{"compound": "YAG (Al5Y3O12)", "system": "substitutional Ag impurity at the Al site (Ag_Al), lattice site of multiplicity 16 and Wyckoff letter a, bonded to 6 O, bond lengths averaging 1.92 Å", "method": "DFT-r2SCAN", "remark": "the spin is unsure", "local moment on the Ag atom (charge 0, in its PAW sphere) [μB]": 0.81, "local moment on the Ag atom (charge -1, in its PAW sphere) [μB]": 0.51}